Calculated properties

Co5NiAl2 (space group I4/mmm) was studied in optB88-vdW (remark: doubtful: it includes the strain energy of another functional's geometry), where its alloy formation enthalpy from the Pm-3m parent compounds Ni$_{3}$Al and Co$_{3}$Al equals 0.207 meV atom⁻¹.